DFT results

BeZnS2 (I-42d, #122) by r2SCAN -> m_pol (holes) 0.99 m₀